PET-OMat-S (machine-learned potential) gives HfTaNb2N4 [P-6m2] (P-6m2 order with 40% unlike pairs) an average volume per atom of 11.0 Å3/atom.
Experimentally, Sr (α (A1), Fm-3m) has a Poisson's ratio of 0.28 (298 K). r2SCAN gives Sr [Im-3m] an elastic stiffness coefficient c44 of 9.75 GPa and an isotropic Poisson ratio (VRH) of 0.348.
B3LYP gives SnWO5 [I4mm] (at 1.5 GPa) a calculated electronic band gap of 3.85 eV.
MACE-MPA-0 (machine-learned potential) predicts that AgCuSnSe3 [Cm] (+0.75% uniaxial strain along [100]) has a strain energy of 0.226 meV atom⁻¹ and a tension-positive uniaxial stress of 0.371 GPa.
PBEsol gives SrCaZr2O6 [Fm-3m] a mass density of 4.852 g/cm³, a mean nearest-neighbour (NN) spacing of 2.226 angstrom, a lattice parameter a of 8.223 angstrom and a mean bond length between the Zr site and its 6 nearest neighbours of 2.056 angstrom.
PBEsol predicts that MgY2GeS6 [P-6m2] has a mean density of states in a window of roughly ±0.2 eV centred on EF of 0.366 states/eV per atom.
PBEsol gives MnCd3 [P4/mmm] a net magnetic moment μ of 0.00 μB/atom.
SCAN predicts that KLaRu2O6 [P4/mmm] has a mean density of states in a window of roughly ±0.2 eV centred on EF of 0.710 states/eV per atom.